* intermetallic W2Mo(010) surface (Cmmm), 9.5 Å slab: r2SCAN electron work function 4.0 eV
* scandium titanium oxide (Sc4Ti3O12) (R-3): HSE06 calculated VBM–CBM gap 4.2 eV
* SnGeSi2O8 (C2): SevenNet-l3i5+D3(BJ) (machine-learned potential) average volume per atom 16 Å³/atom
* GaBO2S(010) surface (Ima2), 18.0 Å slab: PBEsol CBM depth below vacuum 5.0 eV
* VS2 (P-3m1): r²SCAN+D3(BJ) N(E) within ~0.2 eV of EF 0.728 states/eV per atom, average vF 3.109 10⁵ m/s
* Al2AsSb(11-20) surface (P3m1), 4.2 Å slab: PBEsol surface energy 0.5 J/m²
* copper selenide (Cu3Se2) (P-421m): PBE N(E) within ~0.2 eV of EF 0.817 states/eV per atom
* zirconium titanium nitride (ZrTi5N6) (C2/m), (100)-oriented surface, 6.4 Å slab: PBEsol mean NN distance 2.080 angstrom, slab thickness between the outermost nuclei 4.519 angstrom, shortest interatomic distance d_min 2.017 angstrom
* molybdenum diphosphide (C2/m): LDA (remark: doubtful: it includes the strain energy of another functional's geometry) formation energy -0.6 eV per atom
* indium aluminum phosphide (In3AlP4) (R3m), aluminum-site iron, 1 of 4 replaced: PBEsol substitution energy E_sub 2.3 eV
* intermetallic CoPtNi (P3m1): SevenNet-0 (machine-learned potential) formation energy 0.0 eV per atom
* YScF6 (Fm-3m): WC (remark: doubtful) harmonic average of the effective mass of holes over crystal directions 3.973 m₀
* intermetallic CoFe (P4/mmm), neutral vacancy on the iron sublattice, (001) biaxial strain ε = -3.6%, 32-atom cell, Co-rich limit: PBEsol formation energy E_f 1.6 eV
* barium strontium rhodium germanide (BaSrRh4Ge4) (C2/m), (010)-oriented surface, 8.4 Å slab: PBEsol mean NN distance 2.554 angstrom, slab thickness between the outermost nuclei 6.986 angstrom, shortest interatomic distance d_min 2.333 angstrom
* BaSeS (Cc): PBE+D3(BJ) calculated minimum vertical band gap 0.984 eV
* magnesium cadmium zinc oxide (Mg2CdZn3O6) (R3): HSE06 (remark: doubtful: it includes the strain energy of another functional's geometry) formation energy referenced to the P3m1 phases of MgZnO2 and CdZnO2 -7.632 meV per atom
* tin germanide (SnGe2) (P3m1), neutral interstitial fluorine, 24-site supercell: PBE N(E) within ~0.4 eV of EF 0.137 states/eV per atom
* Ge2SiC (P3m1), neutral carbon self-interstitial, 36-site supercell: PBE maximum host-atom displacement 0.693 angstrom
* Al8Te2Se3S3 (Cm), two-dimensional structure, layer number N = 1: PET-OMAD-S+D3(BJ) (machine-learned potential) energy of cleavage 0.4 J/m²
* phenacite-type germanium nitride(0001) surface, 4.6 Å slab: HSE06@PBE E_vac − E_VBM 6.9 eV
* HZO(001) surface (P-421m), 6.4 Å slab: GLLB-SC calculated VBM–CBM gap 7.3 eV
* Mn4SbAs3 (P-6m2): PBEsol N(E) within ~0.4 eV of EF 0.707 states/eV per atom, electron spin polarization in an energy window around EF -15.46 %, largest on-site spin moment 3.016 μ_B
* intermetallic V2MnCo(110) surface (P4/mmm), 4.0 Å slab: PBEsol electron work function 4.7 eV
* Y2Si3N4O3 (P-421m), Ge substituting for Si (next to 4 N), 1 in 12: PBEsol0 calculated width of the largest electronic gap close to EF 4.688 eV, calculated E_LUMO − E_HOMO 4.688 eV
* Nb2AlC MAX phase(11-20) surface, 4.6 Å slab: PBEsol mean NN distance 2.265 angstrom, slab thickness between the outermost nuclei 2.986 angstrom, shortest interatomic distance d_min 2.053 angstrom
* TaNbC (P2/m): PBE (remark: doubtful: the average over energy may be far from the value at the Fermi level itself, and can even change the other way) N(E) within ~0.4 eV of EF 0.385 states/eV per atom
* chalcopyrite AgGaS2 (I-42d): revPBE (remark: doubtful: it includes the strain energy of another functional's geometry) formation energy -0.4 eV per atom; vs expt.: formation enthalpy = -0.7846 eV/atom (298 K, EMF)
* MgHg2 (I4/mmm), (110) surface, 5.5 Å film: PBE mean NN distance 2.989 angstrom, slab thickness between the outermost nuclei 3.122 angstrom, shortest interatomic distance d_min 2.989 angstrom
* GaAl3As4 (P-3m1), (11-20) surface, 9.3 Å film: r2SCAN (remark: doubtful: it includes the strain energy of another functional's geometry) surface energy 0.5 J/m²
* NbSiC2 (P3m1), neutral vacancy on the niobium sublattice (site 2 of 2), 32-site supercell: PBE N(E) within ~0.4 eV of EF 0.274 states/eV per atom
* barium copper oxide (Ba2CuO3) (Immm): MACE-MPA-0 (machine-learned potential) average volume per atom 18 Å³/atom
* intermetallic Ta3WMo2 (Amm2), neutral vacancy on the tantalum sublattice (next to 4 Mo, 8 Ta and 2 W), 24-site supercell: r2SCAN N(E) within ~0.4 eV of EF 0.741 states/eV per atom